Q: What does r2SCAN+rVV10 give for dimerized Si0.5Ge0.5(100) (2×1) with one Cl at each end of every dimer, after O adsorption at an areal density of 13.1 atoms per nm² (1.23 nm² cell) (remark: a rebuilt layer, which a real surface needn't reach; one random arrangement of the alloy)?
A: The mean length of the intact back bonds to Ge before the modification (lifted surface Si bonded to 3 O of the added atoms) is 2.401 Å and the mean length of the intact back bonds to Ge after the modification (lifted surface Si bonded to 3 O of the added atoms) is 2.379 Å.